Calculated properties

r2SCAN+rVV10 run on NbRhNi4 (space group F-43m), Pd substituting for Rh, 1 in 4 (remark: doubtful: it includes the strain energy of another functional's geometry) finished: substitution energy = -0.16 eV
rMS-RPBEl run on Ti2Pt2Pd (space group P4/mbm), (100) slab, 7.3 Å film finished: work function = 4.26 eV
optPBE-vdW run on MgBrAt (space group C2/m), nanosheet, 2 layers finished: ionization potential = 5.93 eV
v2-sregTM run on copper molybdate-III, (010) slab, 14.5 Å film (remark: not the ground state) finished: largest spin moment on one atom = 0.659 μB
DFT-r2SCAN run on VMoNi12Ga2 (space group I4/mmm) finished: density = 9.226 g/cm³, mean distance to the nearest neighbour = 2.488 Å, lattice constant a = 5.020 Å, lattice constant c = 14.15 Å, mean distance from Ga to its 12 nearest neighbours = 2.519 Å
DFT-r2SCAN run on CoPtCu (space group I4mm) finished: magnetic moment = 0.76 μB/atom
r2SCAN+SOC run on Y3AsS2 (space group P-3m1), (11-20) slab, 3.9 Å film finished: work function = 2.73 eV
DFT-HSE06 run on ScCuB (space group Cmcm), (100) slab, 5.1 Å film finished: work function = 4.06 eV
DFT-PBEsol run on Mo3MnAl2C2 (space group P3m1) finished: elastic constant C13 = 143.2 GPa, elastic constant C33 = 344.5 GPa, elastic constant C44 = 136.6 GPa, largest spin moment on one atom = 1.567 μB, Poisson's ratio (Hill average) = 0.250, longitudinal speed of sound in a polycrystal = 7.188 km/s
DFT-PBEsol run on MnCd15As32 (space group I222) finished: largest spin moment on one atom = 4.188 μB
DFT-r2SCAN run on ordered In0.5Ga0.5Sb (space group R3m), neutral indium-on-gallium antisite defect (site 1 of 2), 32-atom cell, from the pure elements finished: formation energy = -0.06 eV
DFT-PBEsol run on Li9SiGe2 (space group Immm) finished: formation energy = -0.29 eV/atom
SevenNet-l3i5 (machine-learned potential) run on GeTiTe3, neutral missing tellurium atom in a sheet, 30-atom cell, from the pure elements finished: formation energy = 1.01 eV
DFT (LDA) run on Sn4PtS9Se (space group Cm) (remark: doubtful: it includes the strain energy of another functional's geometry) finished: formation energy = -0.52 eV/atom
r2SCAN+rVV10 run on ScPdAg (space group I4mm) (remark: doubtful: it includes the strain energy of another functional's geometry) finished: formation energy = -0.60 eV/atom
DFT-r2SCAN run on Mg4RhAg (space group P4/mmm), copper incorporated on the silver sublattice, 1 in 4 (remark: doubtful) finished: density of states within about 0.4 eV of the Fermi level = 0.276 states/eV per atom
DFT-HSE06 run on BaLaCo2O5 (space group P4/mmm) finished: calculated band gap = 0.00 eV
HSE03 run on SrIrZn2 (space group R-3m) finished: calculated band gap = 0.00 eV
r2SCAN+D3(BJ) run on tetragonal BiOCl (space group P4/nmm), sheet, 1 layer finished: formation energy = -1.42 eV/atom
DFT-HSE06 run on BaTeSe2 (space group P4mm) finished: density of states within about 0.4 eV of the Fermi level = 0.173 states/eV per atom
DFT-HSE06 run on SrHfZr2N4 (space group R3m), neutral Hf vacancy, 32-atom cell, from the pure elements (remark: doubtful: it includes the strain energy of another functional's geometry) finished: formation energy = 4.91 eV
DFT-HSE06 run on ordered CdSn0.5Si0.5P2 (space group I-4), (100) slab, 11.5 Å film finished: ionization potential = 5.36 eV
DFT-PBEsol run on Co2Ag2Cu3 (space group C2/m), (001) slab, 11.8 Å film finished: work function = 4.23 eV
r2SCAN-L run on zinc blende boron phosphide (space group F-43m), iron incorporated on the boron sublattice, 1 in 27 (remark: doubtful: it includes the strain energy of another functional's geometry) finished: substitution energy = 2.73 eV